Calculated properties

PBE0+D3(BJ)-ATM run on InGa2ScO6 (space group Cm) finished: theoretical band gap = 4.83 eV
HSE06 hybrid DFT run on wurtzite mercury sulfide (space group P63mc), (11-20) slab, 6.2 Å thick (remark: doubtful: the cells may differ in a second way, such as a distortion that only some of them made, so their differences needn't come from the stated change) finished: theoretical band gap = 3.25 eV [experiment: bulk HgS (trigonal): band gap 2.0 eV (approximate value)]
DFT (PBE) run on O3-sodium cobalt oxide (space group R-3m) finished: theoretical band gap = 0.99 eV
HSE06 hybrid DFT run on SnGeO4 (space group Cmmm), (100) slab, 12.9 Å thick finished: theoretical band gap = 2.22 eV